Simulation summary

Boltzmann equation in PET-MAD, on a structure that the potential relaxed and DFT didn't run on Cs2RbInAs2 (#72), temperature: 300 finished: coherence (tunnelling) conductivity normalised to total κL at 300 K (BTE, MLIP force constants) = 12.00 %, four-phonon scattering rate normalized to the total rate for heat-carrying phonons at 300 K (BTE with MLP force constants) = 17.0 %, mean free path above which phonons carry half of the heat at 300 K (Boltzmann transport, machine-learned potential) = 13.9 nm, κph(300 K) along a from Boltzmann transport with a machine-learned force field = 0.65 W m-1 K-1, lattice contribution to the thermal conductivity along b at 300 K (Boltzmann transport, ML interatomic potential) = 0.45 W m-1 K-1, phonon thermal conductivity along the c axis at 300 K from the BTE with an ML potential = 0.84 W m-1 K-1
Boltzmann equation in PET-MAD, on a structure that the potential relaxed and DFT didn't run on ZnGa2GeN4 (I-42m), temperature: 300 finished: coherence (tunnelling) conductivity normalised to total κL at 300 K (BTE, MLIP force constants) = 0.30 %, four-phonon scattering rate normalized to the total rate for heat-carrying phonons at 300 K (BTE with MLP force constants) = 3.3 %, mean free path above which phonons carry half of the heat at 300 K (Boltzmann transport, machine-learned potential) = 319.8 nm, κph(300 K) along a from Boltzmann transport with a machine-learned force field = 89.73 W m-1 K-1, lattice contribution to the thermal conductivity along b at 300 K (Boltzmann transport, ML interatomic potential) = 89.73 W m-1 K-1, phonon thermal conductivity along the c axis at 300 K from the BTE with an ML potential = 89.85 W m-1 K-1